Simulation summary

Q: What does PBEsol give for the (0 1 0) surface plane of TaV5C6 (space group C2/m, no. 12) (13.3 Å film)?
A: The N(E) within ~0.2 eV of EF is 0.551 states/eV per atom.

Task: estimate the PBEsol result for the (1 1 0) surface plane of Sc4HfRu (space group P4/mmm, no. 123) (9.0 Å film).
Answer: N(E) within ~0.2 eV of EF 1.288 states/eV per atom

Task: estimate the HSE06 result for ThSi2-type YSi2 (space group I41/amd, no. 141).
Answer: N(E) within ~0.2 eV of EF 0.368 states/eV per atom

Task: estimate the HSE06 result for a (001) film of Y5InTe4 (about 9 Å thick (on the ordered crystal's own axes), with Ga for the outermost In).
Answer: N(E) within ~0.2 eV of EF 0.307 states/eV per atom

Q: What does PBEsol give for SrRhF6 (space group R-3m, no. 166)?
A: The N(E) within ~0.2 eV of EF is 0.834 states/eV per atom, the spin polarization around the Fermi energy is -96.92 % and the max. atomic spin moment ms is 0.572 Bohr magnetons.

Q: What does LDA give for CoCrP2 (space group P21/m)?
A: The N(E) within ~0.2 eV of EF is 0.642 states/eV per atom.

Task: estimate the HSE12s result for a (001) film of ScZrBi (about 8 Å thick (on the ordered crystal's own axes), with Lu for the outermost Sc).
Answer: N(E) within ~0.2 eV of EF 0.553 states/eV per atom

Task: estimate the r²SCAN+rVV10 result for the (11-20) surface plane of Zr2Ni3CuGa2 (space group P3m1, no. 156) (8.2 Å film).
Answer: N(E) within ~0.2 eV of EF 0.653 states/eV per atom

Q: What does HSE06 give for the (1 1 0) surface plane of PdCuZnAl (space group P4mm, no. 99) (6.4 Å film) (remark: doubtful)?
A: The N(E) within ~0.2 eV of EF is 0.316 states/eV per atom.

Task: estimate the HISS result for the (1 0 0) surface plane of Ti2NbC (space group C2/m, no. 12) (9.9 Å film).
Answer: N(E) within ~0.2 eV of EF 0.686 states/eV per atom

Task: estimate the MS1 result for the (100) surface of Y3Co (space group Pnma) (6.9 Å film).
Answer: N(E) within ~0.2 eV of EF 0.820 states/eV per atom

Q: What does r2SCAN give for the (3 1 1) surface plane of Cr (space group Im-3m, no. 229) (4.7 Å film) (remark: doubtful)?
A: The N(E) within ~0.2 eV of EF is 0.500 states/eV per atom, the spin polarization around the Fermi energy is -3.61 % and the max. atomic spin moment ms is 3.747 Bohr magnetons.